With DFT (r2SCAN), we obtain for an O atom (bonded to 1 In and 2 Zn; 3.69 Å from the defect) at an O vacancy holding two H (charge +2; as one H on metal and a hydroxyl; the missing O was bonded to 3 Zn; nearest metals Zn at 1.8 Å, Zn at 2.2 Å, Zn at 2.5 Å, Zn at 3.2 Å and In at 3.7 Å) in amorphous InGaZnO4 cooled from the melt at 270 K/ps (remark: not checked against measurements; a learned potential made the glass; without the cell's charged background, about 0.2 eV higher per unit of positive charge; with the core hole its sign may differ) an initial-state O 1s binding-energy shift (relative to its element's mean in the defect-free film) of 0.01 eV and an initial-state O 1s binding-energy shift (relative to the same atom without the defect) of 0.22 eV.